Crystal & Symmetry & Functional & Result \\
\hline
orthorhombic InGa₃Sn₂ & Cmcm & r²SCAN & imaginary dielectric function ε_2 (interband only) at 0.5 eV 116; imaginary dielectric function ε_2 (interband only) at 0.75 eV 79; imaginary dielectric function ε_2 (interband only) at 1 eV 65; imaginary dielectric function ε_2 (interband only) at 1.25 eV 38; imaginary dielectric function ε_2 (interband only) at 1.5 eV 26; imaginary dielectric function ε_2 (interband only) at 2 eV 21 \\
trigonal WMoBe₄ & P-3m1 & r²SCAN & imaginary dielectric function ε_2 (interband only) at 0.5 eV 51; imaginary dielectric function ε_2 (interband only) at 0.75 eV 38; imaginary dielectric function ε_2 (interband only) at 1 eV 31; imaginary dielectric function ε_2 (interband only) at 1.25 eV 37; imaginary dielectric function ε_2 (interband only) at 1.5 eV 35; imaginary dielectric function ε_2 (interband only) at 2 eV 29 \\
monoclinic MgAg₈Sn₂ & C2/m & r²SCAN & imaginary dielectric function ε_2 (interband only) at 0.5 eV 119; imaginary dielectric function ε_2 (interband only) at 0.75 eV 61; imaginary dielectric function ε_2 (interband only) at 1 eV 48; imaginary dielectric function ε_2 (interband only) at 1.25 eV 36; imaginary dielectric function ε_2 (interband only) at 1.5 eV 29; imaginary dielectric function ε_2 (interband only) at 2 eV 19 \\
tetragonal V₄MoAl & P4/mmm & r²SCAN & imaginary dielectric function ε_2 (interband only) at 0.5 eV 55; imaginary dielectric function ε_2 (interband only) at 0.75 eV 46; imaginary dielectric function ε_2 (interband only) at 1 eV 54; imaginary dielectric function ε_2 (interband only) at 1.25 eV 48; imaginary dielectric function ε_2 (interband only) at 1.5 eV 41; imaginary dielectric function ε_2 (interband only) at 2 eV 28 \\
orthorhombic ErIrGe₂ & Immm & r²SCAN & imaginary dielectric function ε_2 (interband only) at 0.5 eV 46; imaginary dielectric function ε_2 (interband only) at 0.75 eV 27; imaginary dielectric function ε_2 (interband only) at 1 eV 23; imaginary dielectric function ε_2 (interband only) at 1.25 eV 19; imaginary dielectric function ε_2 (interband only) at 1.5 eV 15; imaginary dielectric function ε_2 (interband only) at 2 eV 13 \\
monoclinic La₆PtS₅ & C2/m & r²SCAN+rVV10 & imaginary dielectric function ε_2 (interband only) at 3 eV 4.0; imaginary dielectric function ε_2 (interband only) at 5 eV 5.1 \\
orthorhombic Ca₃Ru & Cmcm & r²SCAN+rVV10 & imaginary dielectric function ε_2 (interband only) at 0.5 eV 36; imaginary dielectric function ε_2 (interband only) at 0.75 eV 32; imaginary dielectric function ε_2 (interband only) at 1 eV 23; imaginary dielectric function ε_2 (interband only) at 1.25 eV 24; imaginary dielectric function ε_2 (interband only) at 1.5 eV 23; imaginary dielectric function ε_2 (interband only) at 2 eV 15 \\
hexagonal Pt₂Ge₃ & P6₃/mmc & r²SCAN & imaginary dielectric function ε_2 (interband only) at 0.5 eV 50; imaginary dielectric function ε_2 (interband only) at 0.75 eV 40; imaginary dielectric function ε_2 (interband only) at 1 eV 36; imaginary dielectric function ε_2 (interband only) at 1.25 eV 34; imaginary dielectric function ε_2 (interband only) at 1.5 eV 30; imaginary dielectric function ε_2 (interband only) at 2 eV 25 \\
hexagonal La₃Mg₃Ir₂In & P-62m & r²SCAN & imaginary dielectric function ε_2 (interband only) at 3 eV 14; imaginary dielectric function ε_2 (interband only) at 5 eV 6.6 \\
MgZrAu2 & Fm-3m & r²SCAN & imaginary dielectric function ε_2 (interband only) at 0.5 eV 36; imaginary dielectric function ε_2 (interband only) at 0.75 eV 33; imaginary dielectric function ε_2 (interband only) at 1 eV 27; imaginary dielectric function ε_2 (interband only) at 1.25 eV 24; imaginary dielectric function ε_2 (interband only) at 1.5 eV 15; imaginary dielectric function ε_2 (interband only) at 2 eV 12 \\
tetragonal BaCaRh₂Si₂ & P4mm & r²SCAN+rVV10 & imaginary dielectric function ε_2 (interband only) at 0.5 eV 24; imaginary dielectric function ε_2 (interband only) at 0.75 eV 29; imaginary dielectric function ε_2 (interband only) at 1 eV 27; imaginary dielectric function ε_2 (interband only) at 1.25 eV 19; imaginary dielectric function ε_2 (interband only) at 1.5 eV 15; imaginary dielectric function ε_2 (interband only) at 2 eV 12 \\
tetragonal YAu₄Zn₂ & I4/mmm & r²SCAN & imaginary dielectric function ε_2 (interband only) at 0.5 eV 79; imaginary dielectric function ε_2 (interband only) at 0.75 eV 42; imaginary dielectric function ε_2 (interband only) at 1 eV 25; imaginary dielectric function ε_2 (interband only) at 1.25 eV 19; imaginary dielectric function ε_2 (interband only) at 1.5 eV 20; imaginary dielectric function ε_2 (interband only) at 2 eV 18 \\
cubic ScMgIr₂ & Fm-3m & r²SCAN & imaginary dielectric function ε_2 (interband only) at 0.5 eV 16; imaginary dielectric function ε_2 (interband only) at 0.75 eV 9.7; imaginary dielectric function ε_2 (interband only) at 1 eV 9.8; imaginary dielectric function ε_2 (interband only) at 1.25 eV 10; imaginary dielectric function ε_2 (interband only) at 1.5 eV 17; imaginary dielectric function ε_2 (interband only) at 2 eV 14 \\
orthorhombic PdAu₃In & Cmcm & r²SCAN & imaginary dielectric function ε_2 (interband only) at 3 eV 9.6; imaginary dielectric function ε_2 (interband only) at 5 eV 5.5 \\
Ba2MgGa4Al3 & P-4m2 & r²SCAN & imaginary dielectric function ε_2 (interband only) at 3 eV 17; imaginary dielectric function ε_2 (interband only) at 5 eV 4.8 \\
orthorhombic Au₈Zn & Immm & r²SCAN & imaginary dielectric function ε_2 (interband only) at 0.5 eV 64; imaginary dielectric function ε_2 (interband only) at 0.75 eV 20; imaginary dielectric function ε_2 (interband only) at 1 eV 11; imaginary dielectric function ε_2 (interband only) at 1.25 eV 6.8; imaginary dielectric function ε_2 (interband only) at 1.5 eV 4.5; imaginary dielectric function ε_2 (interband only) at 2 eV 2.4 \\
orthorhombic ZrGaSi & Cmcm & r²SCAN & imaginary dielectric function ε_2 (interband only) at 0.5 eV 45; imaginary dielectric function ε_2 (interband only) at 0.75 eV 25; imaginary dielectric function ε_2 (interband only) at 1 eV 22; imaginary dielectric function ε_2 (interband only) at 1.25 eV 17; imaginary dielectric function ε_2 (interband only) at 1.5 eV 17; imaginary dielectric function ε_2 (interband only) at 2 eV 18 \\
rhombohedral BaSrCuGa & R3m & r²SCAN+rVV10 & imaginary dielectric function ε_2 (interband only) at 0.5 eV 46; imaginary dielectric function ε_2 (interband only) at 0.75 eV 41; imaginary dielectric function ε_2 (interband only) at 1 eV 42; imaginary dielectric function ε_2 (interband only) at 1.25 eV 29; imaginary dielectric function ε_2 (interband only) at 1.5 eV 18; imaginary dielectric function ε_2 (interband only) at 2 eV 8.6 \\
LaRuSb2 & P4/nmm & r²SCAN+rVV10 & imaginary dielectric function ε_2 (interband only) at 3 eV 8.3; imaginary dielectric function ε_2 (interband only) at 5 eV 8.8 \\
RhCu3Al4 & P4/mmm & r²SCAN & imaginary dielectric function ε_2 (interband only) at 3 eV 15; imaginary dielectric function ε_2 (interband only) at 5 eV 6.9 \\
PuZrB4 & P6/mmm & r²SCAN & imaginary dielectric function ε_2 (interband only) at 0.5 eV 24; imaginary dielectric function ε_2 (interband only) at 0.75 eV 27; imaginary dielectric function ε_2 (interband only) at 1 eV 30; imaginary dielectric function ε_2 (interband only) at 1.25 eV 27; imaginary dielectric function ε_2 (interband only) at 1.5 eV 29; imaginary dielectric function ε_2 (interband only) at 2 eV 21 \\
hexagonal Ti₄Ga₃ & P6₃/m & r²SCAN & imaginary dielectric function ε_2 (interband only) at 0.5 eV 54; imaginary dielectric function ε_2 (interband only) at 0.75 eV 52; imaginary dielectric function ε_2 (interband only) at 1 eV 38; imaginary dielectric function ε_2 (interband only) at 1.25 eV 30; imaginary dielectric function ε_2 (interband only) at 1.5 eV 28; imaginary dielectric function ε_2 (interband only) at 2 eV 21 \\
orthorhombic CrMn₂B₄ & Immm & r²SCAN & imaginary dielectric function ε_2 (interband only) at 0.5 eV 38; imaginary dielectric function ε_2 (interband only) at 0.75 eV 31; imaginary dielectric function ε_2 (interband only) at 1 eV 30; imaginary dielectric function ε_2 (interband only) at 1.25 eV 29; imaginary dielectric function ε_2 (interband only) at 1.5 eV 25; imaginary dielectric function ε_2 (interband only) at 2 eV 22 \\
tetragonal Pt₈As & I4/mmm & r²SCAN & imaginary dielectric function ε_2 (interband only) at 0.5 eV 94; imaginary dielectric function ε_2 (interband only) at 0.75 eV 81; imaginary dielectric function ε_2 (interband only) at 1 eV 74; imaginary dielectric function ε_2 (interband only) at 1.25 eV 58; imaginary dielectric function ε_2 (interband only) at 1.5 eV 53; imaginary dielectric function ε_2 (interband only) at 2 eV 35 \\
PtAg4 & C2/m & r²SCAN & imaginary dielectric function ε_2 (interband only) at 0.5 eV 52; imaginary dielectric function ε_2 (interband only) at 0.75 eV 33; imaginary dielectric function ε_2 (interband only) at 1 eV 15; imaginary dielectric function ε_2 (interband only) at 1.25 eV 13; imaginary dielectric function ε_2 (interband only) at 1.5 eV 14; imaginary dielectric function ε_2 (interband only) at 2 eV 12 \\
orthorhombic Pt₂AgIn & Cmmm & r²SCAN & imaginary dielectric function ε_2 (interband only) at 0.5 eV 15; imaginary dielectric function ε_2 (interband only) at 0.75 eV 14; imaginary dielectric function ε_2 (interband only) at 1 eV 17; imaginary dielectric function ε_2 (interband only) at 1.25 eV 23; imaginary dielectric function ε_2 (interband only) at 1.5 eV 25; imaginary dielectric function ε_2 (interband only) at 2 eV 18 \\
tetragonal SmRu₄B₄ & I4₁/acd & r²SCAN & imaginary dielectric function ε_2 (interband only) at 3 eV 17; imaginary dielectric function ε_2 (interband only) at 5 eV 8.6 \\
tetragonal Ba₂SrAg₃Bi₄ & P-4m2 & r²SCAN+rVV10 & imaginary dielectric function ε_2 (interband only) at 0.5 eV 15; imaginary dielectric function ε_2 (interband only) at 0.75 eV 9.4; imaginary dielectric function ε_2 (interband only) at 1 eV 7.6; imaginary dielectric function ε_2 (interband only) at 1.25 eV 5.9; imaginary dielectric function ε_2 (interband only) at 1.5 eV 7.7; imaginary dielectric function ε_2 (interband only) at 2 eV 14 \\
orthorhombic Rh₆InGa₅ & Cmmm & r²SCAN & imaginary dielectric function ε_2 (interband only) at 3 eV 12; imaginary dielectric function ε_2 (interband only) at 5 eV 4.7 \\
Li5HgCd4 & P4/mmm & r²SCAN & imaginary dielectric function ε_2 (interband only) at 3 eV 3.4; imaginary dielectric function ε_2 (interband only) at 5 eV 1.3 \\
tetragonal BaIr₂GaGe & P4/nmm & r²SCAN & imaginary dielectric function ε_2 (interband only) at 0.5 eV 47; imaginary dielectric function ε_2 (interband only) at 0.75 eV 45; imaginary dielectric function ε_2 (interband only) at 1 eV 26; imaginary dielectric function ε_2 (interband only) at 1.25 eV 21; imaginary dielectric function ε_2 (interband only) at 1.5 eV 22; imaginary dielectric function ε_2 (interband only) at 2 eV 18 \\
monoclinic Sc₄CCl₅ & C2/m & r²SCAN & imaginary dielectric function ε_2 (interband only) at 3 eV 2.1; imaginary dielectric function ε_2 (interband only) at 5 eV 3.0 \\